First-principles data

Pt₇NiGe₃Si₅ (Pm) was studied in GGA-PBE (remark: doubtful: it includes the strain energy of another functional's geometry), where its energy of formation equals -0.53 eV/atom.

Within PW91, lead rhenium oxide (PbReO₃) (P6₃mc) (remark: doubtful: it includes the strain energy of another functional's geometry) is found to have an energy of formation of -1.14 eV/atom.